At the PBEsol on HSE06 geometries level, the phosphorus-vacancy pair (P_Si–V_Si) in 4H-silicon carbide (4H polytype, charge -2, spin 1/2, on the hexagonal site of Si and the quasi-cubic site of Si, about C1 symmetry, nucleus: C with 4 Si at 1.88 to 1.90 Å, 2.92 Å from the atom with the most spin) shows an isotropic HFCC for ¹³C of 11.8 MHz, a dipolar ¹³C hyperfine coupling constant T (A∥ = a_iso + 2T) of 5.90 MHz and a spin-up minus spin-down electron count in the atom's Voronoi cell of 0.052 electrons.
According to PBEsol ΔSCF on r2SCAN+rVV10 geometries, a surface O atom (bonded to 3 Al; 3.0 Å below the adsorbate-free surface's top heavy atom) beside intact adsorbed AlMe2Cl on Al2O3 (amorphous, 7.2 surface OH per nm²) (θ = 0.90 nm⁻²) (remark: its lab check passed, but had no case like this; one small patch, and a learned potential made the glass; the surface is metastable, as it has a lower form; a bond of the surface opens) has an O 1s binding energy (referenced to the vacuum level of the adsorbate-free surface, calibrated to one measured line) of 535.64 eV and an O 1s BE shift from the substrate signal of -0.41 eV.
At the RPBE level, the Σ5 (310)[001] symmetric tilt CSL boundary in L1₂ Al3Sc with Sc substituted by W (one segregated atom for every 1.06 nm² of boundary) (remark: not checked against measurements) shows a Rice-Wang change in cleavage work per impurity atom (negative when embrittling), impurity at its minimum-energy site on either cleaved surface of 0.09 eV.
At the LC-ωPBE-D3(BJ)/SMD//B3LYP-D4 level, the aqueous cleavage of the Si-Si bond of Si(AsH2)(SiH3)(OH)-SiH3 (a cluster model of silicon with arsenic) by HF (3 additional explicit water molecules, 1 M etchant, associative pathway, not the lowest path found) (remark: this method missed its lab check) shows a maximum Gibbs energy rise from the reactants or any minimum to a later transition state at 25 °C of 113.6 kJ/mol.
At the PBE0-D3(BJ) level, the gas-phase reaction Mo(iBu)Cl5 → MoCl5 + iBu shows a R(Mo-C_LG) in the reactant, LG = leaving group of 2.215 angstrom, a summed Wiberg-Mayer bond order to the departing ligand of 0.75, a relaxed force constant of the bond that breaks of 128 N/m, a q_Bader(LG), reactant (LG = leaving group) of 0.11 e and a D_e to unrelaxed fragments of 184 kJ/mol.
At the r2SCAN + Boltzmann transport with a constant mean free path level, LiCa2Ge3 [Pnnm] (r²SCAN geometry, c < a < b setting) (remark: this method missed its lab check; so anisotropic that a polycrystal's value can lie far from the mean; numerically unsure, as it hardly conducts in one direction) shows an initial slope dρ_H/dB of the ordinary Hall resistivity for B ∥ a at 295 K (negative if electron-like) of 0.762 ×10⁻¹⁰ m³/C, a normal Hall coefficient at 295 K (low field along b, negative for n-type conduction) of 13.8 ×10⁻¹⁰ m³/C, a low-field ordinary Hall coefficient R_H at 295 K for B ∥ c of 13.7 ×10⁻¹⁰ m³/C and an ordinary Hall coefficient R_0 in the weak-field limit at 295 K, averaged over directions (negative for electron-like carriers) of 9.41 ×10⁻¹⁰ m³/C.
At the r2SCAN-D4/SMD//B3LYP-D4 with no outer waters level, the complexation equilibrium [Cu(H2O)6]²⁺ + C2H4NO2⁻ ⇌ [Cu(C2H4NO2)(H2O)4]⁺ + 2 H2O in water (ligand, in any protonation state: glycinate) (remark: the same calculation in ωB97M-V/SMD missed its lab check; the method's mean absolute error on like measurements is 8.8 log units) shows a log10 of the association constant at 25 °C of 19.9.
At the optB88-vdW//rev-vdW-DF2 level, the reaction 3 Ir(CH2CHCH2)3(g) + 5 SiH4(g) → Ir3Si5(s) + 9 CH3CHCH2(g) + 11/2 H2(g) (remark: this method missed its lab check, putting depositions too far uphill) shows an electronic energy change of the reaction, ΔE of -12.03 eV, a reaction free energy at 200 °C with each gas at 1 bar of -16.58 eV, a reaction free energy at 300 °C with each gas at 1 bar of -17.59 eV and a reaction free energy at 400 °C with each gas at 1 bar of -18.61 eV.
According to RPBE on rescaled rev-vdW-DF2 geometries, Ge in place of one Si atom in the top plane of the Ru/Si-terminated CsCl-type RuSi(110) surface (remark: the same calculation in rev-vdW-DF2 missed its lab check on pure metals) has a substitutional formation energy E_form (Ge supplied by solid germanium, Si removed to solid silicon) of 0.08 eV and a segregation energy relative to the equivalent site 4.2 Å below the surface (negative if this site is favored) of -0.90 eV.
According to PBE0-D3(BJ)//ωB97X-D3(BJ), electron-impact cracking of Re(OH)4 gas to Re(OH)3⁺ + OH + 2e⁻ (remark: not checked against measurements; a ground state's spin is unsure) has a 0 K thermochemical limit for the reaction of 10.68 eV.
According to harmonic transition-state theory on optB88-vdW//rev-vdW-DF2, the reaction HI* + O* → OH* + I* on Si-terminated hexagonal MoSi2(10-11) (remark: the same calculation in rev-vdW-DF2 missed its lab check on barriers) has a common logarithm of the rate constant of the forward reaction in s⁻¹ per site, at 200 °C and unit coverages of 11.2, a common logarithm of the rate constant of the forward reaction in s⁻¹ per site, at 300 °C and unit coverages of 11.4 and a common logarithm of the rate constant of the forward reaction in s⁻¹ per site, at 400 °C and unit coverages of 11.5.
At the DFT-r2SCAN level, a Zn atom (bonded to 4 O; 3.55 Å from the defect) at interstitial H (charge +1; as a hydroxyl; nearest metals Zn at 2.4 Å, Ga at 2.5 Å, Ga at 2.5 Å, In at 2.6 Å and In at 3.0 Å) in amorphous InGaZnO4 of low density (5.53 g/cm³) (remark: not checked against measurements; a learned potential made the glass; without the cell's charged background, about 0.2 eV higher per unit of positive charge; with the core hole its sign may differ) shows a Zn 1s binding energy shift in the initial-state approximation, relative to the Zn mean in the pristine film of -0.31 eV and an initial-state Zn 1s core-level binding energy shift relative to the same atom in the defect-free structure of 0.20 eV.